At the r2SCAN+rVV10 level, rhombohedral Ni₃S₂ shows a spin moment of Ni of 0.00 μB.

According to r2SCAN+rVV10, Ni₂VGa [Fm-3m] has a spin moment of Ni of 0.00 μB and a spin moment of V of 0.00 μB.

According to PBE0, LaNi12B6 [Cmc21] has a spin moment of Ni of 0.00 μB.

At the revPBE level, Li3NiCoMnO6 [C2] shows a spin moment of Ni of 1.50 μB and a spin moment of Mn of 2.48 μB.